DFT results

formula	symmetry	system	method	calculated band gap [eV]	observed
MgTiTe2	P63/mmc	on the lattice of MgZrTe2	DFT (PBEsol)	0.00	-
NbSn2Se6	C2/m	at 1.5 GPa	rev-vdW-DF2	0.00	-
beta-tin monosulfide	Cmcm, #63	-	evGW@r²SCAN	0.81	SnS (phase not stated): band gap 1.1 eV (indirect, bulk)
natrochalcite-type RbH3Cu2S2O10	-	on the lattice of KH3Cu2S2O10	B3PW91	3.76	-